Zn_6 on clean NiAl(110), most stable 3D or vertical isomer | r2SCAN+rVV10 | d_min(Zn-Zn) in the cluster: 2.51 Å | shortest distance to a surface Ni atom: 2.42 Å | qB(cluster): -0.19 e | net Hirshfeld spin moment of the cluster: 0.0 μ_B | adhesion energy of the cluster to the support, without cluster relaxation energy (positive = attractive): 8.49 eV